DFT results

1. InLiO (indium lithium oxide) (C2/m), under 4 GPa: RPBE+D3 near-Fermi-level density of states (DOS, window half-width ≈ 0.4 eV) 0.128 states/eV per atom
2. Ti3W9Al4 (C2), +1.6% biaxial strain in the (001) plane: revTPSS near-Fermi-level density of states (DOS, window half-width ≈ 0.4 eV) 0.725 states/eV per atom
3. B2NAs (P3m1), under 2 GPa: r2SCAN+rVV10 near-Fermi-level density of states (DOS, window half-width ≈ 0.4 eV) 0.146 states/eV per atom
4. WMo2N3 (tungsten molybdenum nitride) (P-3m1), biaxially strained by +0.8% in the (0001) plane: DFT (PBEsol) near-Fermi-level density of states (DOS, window half-width ≈ 0.4 eV) 0.463 states/eV per atom, E_strain 2.529 meV atom⁻¹, average in-plane stress (σxx + σyy)/2 (tensile > 0) 5.671 GPa
5. NbW2ZrSe8 (niobium tungsten zirconium selenide) (P3m1): DFT (PBEsol) near-Fermi-level density of states (DOS, window half-width ≈ 0.4 eV) 0.348 states/eV per atom
6. Mo3CrN4 (molybdenum chromium nitride) (C2/m): DFT (r2SCAN) near-Fermi-level density of states (DOS, window half-width ≈ 0.4 eV) 0.408 states/eV per atom, largest local spin magnetic moment μ_spin 2.017 μ_B
7. NbWO4 (Pmn21): DFT (r2SCAN) near-Fermi-level density of states (DOS, window half-width ≈ 0.4 eV) 0.405 states/eV per atom
8. intermetallic Ir2AgCuAl12 (P3m1), under 20 GPa: rSCAN near-Fermi-level density of states (DOS, window half-width ≈ 0.4 eV) 0.277 states/eV per atom
9. Zr3Al3C5 (P63/mmc), +3% uniaxial strain along [0001]: DFT (PBEsol) near-Fermi-level density of states (DOS, window half-width ≈ 0.4 eV) 0.096 states/eV per atom, E_strain 10.76 meV atom⁻¹, uniaxial tensile stress (negative in compression) 9.399 GPa
10. YCoO2S (Pmm2), under 4.5 GPa: DFT-LDA near-Fermi-level density of states (DOS, window half-width ≈ 0.4 eV) 0.545 states/eV per atom
11. In2AlPSb2 (C2/m), at 6 GPa: DFT (PBE) near-Fermi-level density of states (DOS, window half-width ≈ 0.4 eV) 0.304 states/eV per atom
12. Zr2SSeTe2 (P3m1): PBE+D3(BJ) near-Fermi-level density of states (DOS, window half-width ≈ 0.4 eV) 0.276 states/eV per atom